rhombohedral Ba₂NF (R-3m, rhombohedral), at 4 GPa by DFT-PBEsol → lowest optical phonon at the zone centre (negative if imaginary) 46.52 cm⁻¹
orthorhombic Nb₁₁Os (Immm, orthorhombic) by SevenNet-0 (machine-learned potential) → lowest optical phonon at the zone centre (negative if imaginary) 55.39 cm⁻¹
BI3 (P63/m), at 6 GPa by vdW-DF-C09 → lowest optical phonon at the zone centre (negative if imaginary) 54.14 cm⁻¹
triclinic TeS (P1, triclinic) by DFT-PBEsol → lowest optical phonon at the zone centre (negative if imaginary) 42.97 cm⁻¹
WRu2Ni (P4/mmm) by DFT-HSE06 → lowest optical phonon at the zone centre (negative if imaginary) 103.8 cm⁻¹
K2BaSnI6 (R3), +1.6% uniaxial strain along [11-20], other dimensions held by DFT-PBEsol → lowest optical phonon at the zone centre (negative if imaginary) 27.01 cm⁻¹
tetragonal MgTi₂W (P4/mmm, tetragonal) by N12 → lowest optical phonon at the zone centre (negative if imaginary) 153.9 cm⁻¹
monoclinic AgSeO₃ (P2₁/m, monoclinic) by DFT-HSE06 → lowest optical phonon at the zone centre (negative if imaginary) -85.37 cm⁻¹
monoclinic K₂Ag₂ThS₄ (C2/m, monoclinic), +1.6% uniaxial strain along [100], other dimensions held by DFT-r2SCAN → lowest optical phonon at the zone centre (negative if imaginary) 55.79 cm⁻¹
Ca2P2O7 (C2/m) by DFT-PBEsol → lowest optical phonon at the zone centre (negative if imaginary) 88.06 cm⁻¹, mean electronic relative permittivity 2.813, long-wavelength refractive index (mean over directions) 1.677; vs measured: Ca2P2O7 (phase not stated): refractive index 1.585 (at 589 nm)
tetragonal MgAl₂Se₄ (P-42m, tetragonal) by PET-OMat-S+D3(BJ) (machine-learned potential) → lowest optical phonon at the zone centre (negative if imaginary) 78.19 cm⁻¹, mean lattice thermal conductivity at 300 K 9.734 W/(m K), lattice thermal conductivity across the c axis at 300 K 11.48 W/(m K), lattice thermal conductivity along the c axis at 300 K 6.246 W/(m K), mean lattice thermal conductivity at 300 K with a single isotope of each element 10.16 W/(m K)
Al5AsSb4 (I-4), at 1.5 GPa by DFT-r2SCAN → lowest optical phonon at the zone centre (negative if imaginary) 86.66 cm⁻¹, mean lattice thermal conductivity at 300 K 40.01 W/(m K), lattice thermal conductivity across the c axis at 300 K 40.08 W/(m K), lattice thermal conductivity along the c axis at 300 K 39.87 W/(m K), mean lattice thermal conductivity at 300 K with a single isotope of each element 40.83 W/(m K)
Ba2IrO4 (I4/mmm), -1.5% uniaxial strain along [110], other dimensions held by DFT-r2SCAN → lowest optical phonon at the zone centre (negative if imaginary) 95.68 cm⁻¹
rhombohedral In₂Al₂P₃Sb (R3m, rhombohedral), +2% biaxial strain in the (11-20) plane, other dimensions held by DFT-PBEsol → lowest optical phonon at the zone centre (negative if imaginary) 43.47 cm⁻¹
monoclinic ordered AlSb₀.₆As₀.₄ (Cm, monoclinic), +2.25% biaxial strain in the (001) plane by DFT-HSE06 → lowest optical phonon at the zone centre (negative if imaginary) 66.78 cm⁻¹
GaAl3As3Sb (Pmm2) by PET-MAD-S 1.6 (machine-learned potential) → lowest optical phonon at the zone centre (negative if imaginary) 64.36 cm⁻¹, mean lattice thermal conductivity at 300 K 32.39 W/(m K), mean lattice thermal conductivity at 300 K with a single isotope of each element 32.92 W/(m K)
monoclinic GaTaSe₄ (P2/c, monoclinic), on the lattice of InTaSe4 by DFT-PBEsol (remark: doubtful: differences from other cells or methods may come from unequal k-meshes, smearings or other settings) → lowest optical phonon at the zone centre (negative if imaginary) -51.17 cm⁻¹
monoclinic Rb₂BaCd₂O₄ (C2/m, monoclinic), on the lattice of Cs2BaCd2O4 by DFT-HSE06 → lowest optical phonon at the zone centre (negative if imaginary) 44.66 cm⁻¹
cubic MoPdNi₄ (F-43m, cubic) by HSE12 → lowest optical phonon at the zone centre (negative if imaginary) -121.9 cm⁻¹
orthorhombic SiO₂ (C222₁, orthorhombic), +4.5% uniaxial strain along [001] by r2SCAN+D3(BJ) (remark: doubtful: the cell's symmetry or starting geometry may have kept it from a lower structure) → lowest optical phonon at the zone centre (negative if imaginary) -49.42 cm⁻¹, mean electronic relative permittivity 2.127; vs measured: unstrained SiO2 (amorphous): electronic permittivity 2.13
trigonal HfPt₂Se₄Te₂ (P-3m1, trigonal) by rVV10 → lowest optical phonon at the zone centre (negative if imaginary) 20.77 cm⁻¹
orthorhombic La₃P₂S (Immm, orthorhombic) by MACE-MPA-0 (machine-learned potential) → lowest optical phonon at the zone centre (negative if imaginary) 86.33 cm⁻¹
BaSrPtGa (R3m), at 2 GPa by DFT-r2SCAN → lowest optical phonon at the zone centre (negative if imaginary) 55.63 cm⁻¹
monoclinic BaSr₄N₂Se₂ (C2/m, monoclinic) by MACE-MPA-0 (machine-learned potential) → lowest optical phonon at the zone centre (negative if imaginary) 22.64 cm⁻¹
tetragonal CrPd₄ (I4/m, tetragonal) by DFT-r2SCAN (remark: not the ground state) → lowest optical phonon at the zone centre (negative if imaginary) 113.0 cm⁻¹
rhombohedral FePtF₆ (R-3, rhombohedral) by DFT-PBEsol → lowest optical phonon at the zone centre (negative if imaginary) 110.5 cm⁻¹
trigonal BaMg₂N₂ (P-3m1, trigonal), at 12 GPa by DFT-r2SCAN → lowest optical phonon at the zone centre (negative if imaginary) 88.61 cm⁻¹, mean lattice thermal conductivity at 300 K 11.59 W/(m K), lattice thermal conductivity across the c axis at 300 K 13.73 W/(m K), lattice thermal conductivity along the c axis at 300 K 7.304 W/(m K), mean lattice thermal conductivity at 300 K with a single isotope of each element 11.88 W/(m K)
Ta8Si3C (P422) by DFT-HSE06 → lowest optical phonon at the zone centre (negative if imaginary) -72.23 cm⁻¹
rhombohedral SrZrO₃ (R-3c, rhombohedral) by DFT-PBEsol → lowest optical phonon at the zone centre (negative if imaginary) -52.41 cm⁻¹
K2SrSnS4 (I-42m) by DFT-PBEsol → lowest optical phonon at the zone centre (negative if imaginary) 67.65 cm⁻¹, mean electronic relative permittivity 4.792, long-wavelength refractive index (mean over directions) 2.189, birefringence (extraordinary less ordinary index) 0.080
orthorhombic AlB₂P₂As (Imm2, orthorhombic) by DFT-r2SCAN → lowest optical phonon at the zone centre (negative if imaginary) 127.6 cm⁻¹
Lu3O4Br (P4/mmm) by MACE-MPA-0 (machine-learned potential) → lowest optical phonon at the zone centre (negative if imaginary) -46.80 cm⁻¹